We ran r²SCAN+rVV10 on C$_{5}$H$_{7}$NO$_{3}$ in Fdd2 and found that its mean electron mass is 15.00 electron masses. We ran r2SCAN on AgBiCr2O8 in I-4 and found that its mean electron mass is 2.10 electron masses.